With MACE-MPA-0 (machine-learned potential), we obtain for Ta<sub>3</sub>Mo<sub>4</sub> in No. 160 a stiffness matrix element C44 of 123.2 GPa, a Hill-averaged Poisson ratio of 0.351, a polycrystalline longitudinal elastic wave velocity v<sub>l</sub> of 5.618 km/s, a transverse acoustic velocity v<sub>T</sub> in polycrystalline form of 2.692 km/s and an elastic Debye temperature θ<sub>D</sub> of 352.8 K.